Simulation summary

Q: What does r²SCAN+D3(BJ) give for Ag$_{2}$SnSTe$_{2}$ in No. 36?
A: The computed minimum vertical band gap is 0.288 eV.

Task: estimate the HSE06 hybrid DFT result for a neutral Al-on-Zn antisite in ZnGaAlSe3Te in P1 (35-atom cell).
Answer: computed maximum gap around the Fermi energy 2.431 eV and computed energy gap between occupied and unoccupied states 0.000 eV

Q: What does r2SCAN meta-GGA give for the neutral V$_{\mathrm{Y}}$ defect (next to 7 Ag and 1 Ga) in Y-Ag-Ga compound Y$_{4}$Ag$_{3}$Ga in No. 166 (pure-element reservoirs, 32-atom supercell)?
A: The formation enthalpy is 2.1 eV.

Q: What does GAM give for the (11$\bar{2}$0) surface of Sc-Ir-Co-Ni compound Sc$_{4}$IrCoNi$_{2}$ in No. 166 (11.1 Å thick) (remark: doubtful: it includes the strain energy of another functional's geometry)?
A: The γ$_{surf}$ is 1.7 J m⁻².